Simulation summary

(131) twin boundary containing interstitial B atoms in TiSi2 (Strukturbericht C54), 1.37 solute atoms per square nanometre, a-axis shortest, c-axis longest; DFT-r2SCAN; shortest B-Si distance: 1.91 Å; shortest B-Ti distance: 2.29 Å; Bader charge of the B solute: -2.49 e; expansion normal to the boundary, relative to the clean one: 0.10 Å
WSi2 (I4/mmm), B_i diffusion, highest-lying saddle-point configuration for boron migration in the [001] direction, with 4 Si and 2 W beside the migrating atom; DFT-r2SCAN; shortest B-Si distance: 1.95 Å; shortest B-W distance: 2.06 Å; distance of B from the nearest ideal Si site: 1.67 Å; length of B's hop: 1.92 Å